ZrSnBr8 (space group P2) by HSE06+D3 -> calculated energy band gap 2.84 eV
Sn2TiTe6 (space group C2/m) by HSE03+SOC -> calculated energy band gap 0.00 eV
rutile GeO2, -2.25% biaxial strain in the (110) plane, other dimensions held by HSE06 -> calculated energy band gap 4.47 eV; vs measured: unstrained GeO2 (rutile, P42/mnm): band gap = 4.6 eV
Al3PO7 (space group R3m) by BLYP -> calculated energy band gap 5.71 eV
Rh2O3(II)-type Ga2O3, +1% biaxial strain in the (010) plane, other dimensions held by HSE06 -> calculated energy band gap 4.10 eV; vs measured: unstrained Ga2O3 (monoclinic, C2/m): band gap = 4.9 eV
tetragonal AlGaScN3 (space group I4mm), +1.5% biaxial strain in the (110) plane by PBE0 -> calculated energy band gap 2.77 eV
rhombohedral Y3Se2SF3 (space group R32) by DD-RSH-CAM+SOC -> calculated energy band gap 2.79 eV
tetragonal ordered Mg0.5Hg0.5Te (space group I-42d), at 3 GPa by EV93 -> calculated energy band gap 1.51 eV